First-principles data

| Compound | Symmetry | System | Functional | Theoretical VBM–CBM gap [eV] |
|---|---|---|---|---|
| Ni<sub>2</sub>GeSi | P2<sub>1</sub>/m | -2% biaxial strain in the (001) plane | GGA-PBEsol | 0.0 |
| thortveitite-type Mn2P2O7 | C2/m | - | AM05 | 1.8 |